Computed values

## splitting of chemisorbed CH₃C(CH₃)N into adsorbed CH₃C(CH₂)N and a hydrogen adatom on Al-terminated Al₃Ta(110)
rev-vdW-DF2 results
remark: not checked against measurements
energy of reaction with all species adsorbed separately: 0.64 eV

## CH₂C on Si-terminated tetragonal MoSi₂(112)
rev-vdW-DF2 results
remark: the surface itself rearranges
q_Bader(ads): -1.60 e
ΔΦ_ads at an area of 1.24 nm² per adsorbate: -0.22 eV
wavenumber of the stiffest harmonic adsorbate mode: 3061 1/cm

## m-ZrO₂ (110) slab in vacuum (P21/c, 8 cation layers), each face losing 3 O per 39 Å² and gaining 2 F for every O lost
r2SCAN on r2SCAN+rVV10 geometries results
remark: not checked against measurements
surface energy per unit area (mean of both faces, relative to the crystal and free HF and H2O at 0 K): -0.90 J/m^2
energy with respect to the bulk monoclinic (P21/c) phase and isolated HF and H₂O molecules at 0 K: -271.8 meV per cation
ΔE_rxn per O exchanged for 2 F (clean-slab reference, HF consumed, H₂O formed, negative if favored): -1.921 eV
size of the vacuum-level shift from one face to the other: 0.00 eV

## MnP-type NiSi (Pnma), Al migration by the vacancy mechanism, path: the lowest for long-range travel along one line, on Ni's site, paired with a vacancy of Ni
r2SCAN results
remark: a rival form or path lies close; not checked against measurements
ΔP_min, lowest principal value of the transition-state elastic dipole tensor less the orientational average of the ground-state one (P > 0 for expansion): -0.3 eV
intermediate principal component of the activation elastic dipole, saddle point minus orientation-averaged ground state (positive if it expands the crystal): 7.7 eV
ΔP_max, largest principal elastic dipole of the transition state after subtracting the orientation-averaged ground-state dipole (positive for dilatation of the crystal): 16.3 eV

## rock-salt MgO supercell with 4 of its 16 Mg atoms replaced by Be, (001) layer, ε_biaxial = +1%, one quasi-random configuration, SG P1, pseudocubic setting with a ≤ b
LDA results
remark: not checked against measurements
lattice parameter a: 4.155 Å
b lattice parameter: 4.157 Å
unit cell parameter c: 4.116 Å
V/f.u.: 17.75 Å^3
maximum deviation of the cell angles from 90°: 1.4 degrees

## gas-phase DEA pathway of Ta(SiH₃)Cl₄ with TaCl₄⁻ as the ionic fragment and SiH₃ as the neutral fragment
PBE0-D3(BJ)//ωB97X-D3(BJ) results
remark: not checked against measurements; a ground state's spin is unsure
thermodynamic threshold (T = 0 K): 0.10 eV

## Hf₀.₅Zr₀.₅O₂ in the tetragonal P42/nmc structure with Zn replacing 3.12% of the cations, charge-balanced by vacancies on 1.56% of the O sites, fully relaxed, single Zr₁₆Hf₁₅ZnO₆₃ SQS
r2SCAN+rVV10 results
density: 8.123 g/cm3
effective polar phonon frequency: 184 1/cm

## silicon carbide (No. 216), Shockley partial of 30° character, Burgers vector 1/6⟨112⟩, line along ⟨110⟩, glide plane (111), core structure: shuffle set, without the glide set's core column, dipole array with cores 14 Å apart
HSE06 on r2SCAN geometries results
remark: this method missed its lab check; the cell has little or no gap, so it may not be converged; bands overlap or are partly filled
HOMO position above bulk Ev, both cores considered, bulk bandgap 2.23 eV: 1.45 eV
lowest unoccupied level relative to the bulk VBM (over both cores, bulk band gap 2.23 eV): 1.76 eV

## reaction Al(C2H5)3* → Al(C2H5)2* + C2H5* on Al/Ni-terminated NiAl(110) precovered with 6.4 CO per nm², periodic surface cell of 0.94 square nanometres
rev-vdW-DF2 results
remark: this method missed its lab check on clean surfaces' barriers; the saddle has no imaginary mode on a rigid slab
energy barrier for the surface reaction from the adsorbed initial state: 0.27 eV
ETS − E(gas-phase reactant): -0.50 eV

## SiHMe3 adsorbed on hydroxylated anatase TiO2(001), with 4.7 terminal OH per nm², molecular adsorbate, areal density 0.78 nm⁻²
RPBE-D3//r2SCAN+rVV10 results
remark: not checked against measurements; the real surface's reconstruction is left out
E_ads (negative for stable adsorption): -0.57 eV

## pair of neutral Y and Re atoms in vacuum, lowest-energy electronic solution found, vs. two non-interacting atoms
scalar-relativistic MP2 results
remark: not checked against measurements; lacks spin-orbit coupling, which matters here; less sure, as one determinant describes the pair poorly
interaction energy at a separation of 2 Å: -1.675 eV

## the aqueous cleavage of the Si-O bond of Si(OH)3-OSi(OH)3 (a cluster model of SiO2) by HF with H3PO4, 3 further explicit waters, etchant at 1 mol/L, its parts already together, associative path
B3LYP-D4/C-PCM results
remark: this method missed its lab check
rise in G at 25 °C evaluated between the same two points as the ωB97M-V barrier: 39.5 kJ/mol

## otherwise clean Si(001)-2×1 with one Ge atom at the nearest like top-layer site not bonded to the site, reaction GeH3* → GeH2* + H* (decomposition of an adsorbed fragment; the group's H moves to a surface Si atom that is three or more bonds from its site, and its Ge atom bonds to a surface Ge atom that is two bonds from its site) at the two atoms of one dimer (Si-GeH3 and Si-H), 2.36 nm² simulation cell
r2SCAN+rVV10 results
remark: not checked against measurements; a bare dimer is flat rather than buckled in some state
net energy change on reaction, ΔE: -0.58 eV
ΔEr to the product at the lowest-energy site found: -1.05 eV

## gaseous Cu(acac)(C2Me2), C2Me2: 2-butyne, acac: acetylacetonato
PBE0-D3(BJ) results
μ: 0.89 D
energy of the highest occupied molecular orbital: -6.17 eV
computed ε_LUMO − ε_HOMO: 5.39 eV
ZPE: 522.3 kJ/mol
standard-state entropy at 298 K: 513 J/(mol K)
harmonic wavenumber of the most intense infrared absorption: 1656 1/cm

## attack of HF in water that breaks the Si-Si bond of Si(GeH₃)₂(OH)-SiH₃ (a model cluster for SiGe), 3 added explicit waters, c(etchant) = 1 mol/L, along the associative path
r2SCAN-D4/SMD//B3LYP-D4 results
remark: this method missed its lab check; the change with temperature is unreliable
log10 of the Eyring rate constant per bond (s⁻¹) at 80 °C and 1 M etchant: -3.0

## the transition state of the gas-phase reaction Si(CH3)3(N(CH3)2) + Si(OCH3)(OSiH3)3 → Si(CH3)3(OSi(OSiH3)3) + N(CH3)3, singlet path; second reactant: a molecular model of a methoxy group; surface modeled: silica
ωB97X-D3(BJ) results
absolute value of the imaginary frequency: 669 1/cm
Hirshfeld charge of the first reactant fragment: 0.18 e

## amorphous Al2O3 with 7.2 OH per nm², surface O atom (bonded to 2 Al, and to C of the adsorbate; 1.9 Å below the adsorbate-free surface's top heavy atom) beside intact adsorbed CF2, coverage 0.90 per nm²
r2SCAN+rVV10 results
remark: one small patch, and a learned potential made the glass; the surface is metastable, as it has a lower form; at best metastable, as a reacted form is lower; a bond of the surface opens
d_min(O–Al): 1.84 Å
maximum O–Al bond length: 1.88 Å
length of the O-C bond to the adsorbed species: 1.37 Å

## Al-doped rutile TiO₂ with 2 Al replacing Ti and 1 O vacancy per 8 formula units, one quasi-random Cm cell relaxed to zero stress and then held at fixed strain, undistorted rutile axes a ≤ b, single domain at 0 K
LDA results
remark: the same calculation in r2SCAN+rVV10 missed its lab check; undoped rutile TiO2 comes out much too soft
mean static relative permittivity: 41.3
static εr (E ∥ a): 44.8
εb(0): 44.8
static dielectric constant along c: 34.4

## IrHF₅* dissociation to IrF₅* + H* on the IrAl(110) surface exposing both Al and Ir
r2SCAN+rVV10//rev-vdW-DF2 results
remark: this method puts whole depositions too far uphill
energy of reaction with all species adsorbed separately: -0.99 eV

## InGaZnO4 (P2/m), N on O's site next to Zn on Ga's site, Ga and Zn ordered in rows, charge +1, spin 1/2, on the O site with 2 Ga and 2 Zn at a mean 1.99 Å, about Cs symmetry, nucleus: In with 6 O at 2.11 to 2.21 Å, 2.97 Å from the atom with the most spin
DD-PBE0 on HSE06 geometries results
remark: this charge is never the stable one
e²Qq/h of ¹¹⁵In: 137 MHz
N↑ − N↓ in the atom's Voronoi cell: -0.001 electrons

## dititanium nitride (No. 136), Ta interstitial (Taᵢ)
PBEsol on r2SCAN geometries results
remark: not checked against measurements; it pushes an atom of Ti off its site
heat of solution of Ta from bulk tantalum: 5.36 eV

## molybdenum (No. 229), Mn replacing Mo at a ⟨100⟩ dislocation of edge character, ⟨100⟩(011) slip system, dislocation line along ⟨011⟩, one defect every 8.9 Å along the dislocation
r2SCAN on PBEsol geometries results
remark: this method missed its lab check in other metals
defect–dislocation binding energy, positive for attraction: 0.97 eV

## Σ11 (554)/(-1-18)[1-10] asymmetric tilt grain boundary in bcc Nb
LAK + Landauer transport results
remark: the same calculation in r2SCAN missed its lab check
specific resistance: 0.714 fΩ m²
electron reflection coefficient R (mean), (554) side incidence: 56.6 %
electron reflection coefficient R (mean), (1̄1̄8) side incidence: 57.8 %
G/A (Landauer): 0.8020 ×10¹⁵ S/m²

## clean Rh(111) surface, C atom (bonded to 3 H, and to Rh of the surface) of intact adsorbed AlMe2Cl, coverage 1.01 × 10¹⁴ cm⁻²
r2SCAN ΔSCF on r2SCAN+rVV10 geometries results
remark: not checked against measurements; partly dissociated, with a bond stretched by over 18%; at best metastable, as a reacted form is lower
C 1s CLS (reference: C bonded to 3 H and Al in AlMe2Cl gas, WF of the adsorbate-free surface added): -1.21 eV
initial-state part of the C 1s shift (relative to C bonded to 3 H and Al in gaseous AlMe2Cl, after adding the adsorbate-free surface's work function): 1.95 eV
final-state (screening) part of the C 1s shift (relative to C bonded to 3 H and Al in gaseous AlMe2Cl, after adding the adsorbate-free surface's work function): -3.16 eV

## cobalt (No. 194), Si randomly substituted for Co, 6.2 per 100 host sites, ferromagnetic initial configuration
LDA on PBEsol geometries results
average magnitude of the atomic magnetic moments: 1.29 μ_B
maximum absolute atomic magnetic moment: 1.52 μ_B

## C2H6 adsorbed on bare Cu2O(111), coverage 0.81 per nm², intact
r2SCAN+rVV10 results
total Bader charge summed over the adsorbate atoms, net of nuclear charge: 0.03 e
adsorption-induced vacuum level shift: -0.47 eV

## gaseous VO(OMe), name: methoxooxovanadium
ωB97M-V//ωB97X-D3(BJ) results
E(cation//cation) − E(cation//neutral): -0.78 eV
ΔE_relax (anion, neutral geometry → anion geometry): -0.16 eV

## α-AlF₃(011̄2) with a single AlF₃ ad-unit, reaction Al(CH3)3* → Al(CH3)3(g) at the added Al atom (originally bonded to 5 F), in-plane supercell area: 1.92 nm2
HSE06-D3(BJ)//r2SCAN+rVV10 results
remark: not checked against measurements; a state may be metastable
desorption energy of the etching product: 1.96 eV

## the gas-phase reaction V(OiPr)4 + NH3 → V(NH2)(OiPr)3 + iPrOH
transition-state theory on ωB97M-V//PBE0-D3(BJ) results
remark: not checked against measurements; the barrier from the reactants' complex may be much higher
log10 of the pseudo-first-order rate constant in s⁻¹ at 100 Pa of co-reactant and 200 °C: -5.9
log10 of the pseudo-first-order rate constant in s⁻¹ at 100 Pa of co-reactant and 300 °C: -4.6
log10 of the pseudo-first-order rate constant in s⁻¹ at 100 Pa of co-reactant and 400 °C: -3.6

## polar orthorhombic (Pca21) Hf0.5Zr0.5O2 with Zn on 3.12% of the cation sites and compensating vacancies on 1.56% of the O sites, (001) film at 0% biaxial strain, one quasi-random Zr16Hf15ZnO63 cell, single domain, axis 1 the long one and 3 along the polarization as counted from fluorite
r2SCAN+rVV10 results
frozen-ion piezoelectric constant e33: 0.60 C/m²
e33, ionic part: -1.99 C/m²
clamped-ion elastic modulus C33: 431 GPa

## gas-phase abstraction Mo(N(CH3)2)4 + OH → Mo(CH3NCH2)(N(CH3)2)3 + H2O
ωB97X-D3(BJ) results
internuclear separation of the reacting C–H bond in the first reactant: 1.10 Å
Mayer bond order (MBO) of the reactive C–H bond in the first reactant: 0.95
Hirshfeld charge q_Mo in reactant 1: 0.64 e
Hirshfeld partial charge on C at the reaction center of the first reactant: -0.08 e

## Pca2₁ Hf₀.₅Zr₀.₅O₂ with 6.25% Ge on the cation sites, film orientation (001), biaxial strain +1%, one Hf₁₅Zr₁₅Ge₂O₆₄ SQS, switching path: uniform, via Pbcm, oxygen through the cation planes
LDA results
remark: the same calculation in r2SCAN+rVV10 missed its lab check; real films switch at far lower fields
theoretical intrinsic coercivity from the steepest slope of the polarization-reversal path, forward: 18.6 MV/cm
intrinsic coercive field from max. dE/dP along the path, backward switching: 18.5 MV/cm